DFT results

We ran harmonic transition-state theory on RPBE//rev-vdW-DF2 on the loss of one O atom from adsorbed RuO3 to the Ru(0001) surface, leaving RuO2* and O* (remark: the saddle has no imaginary mode on a rigid slab) and found that its log10 of the forward rate constant in s⁻¹ (200 °C) is 7.8, its log10 of the forward rate constant in s⁻¹ (300 °C) is 8.7, its log10 of the forward rate constant in s⁻¹ (400 °C) is 9.3, its log10 of the backward rate constant in s⁻¹ (300 °C, per site at unit coverages) is 5.5 and its log10 of the reaction probability per collision from the gas (300 °C) is 0.0.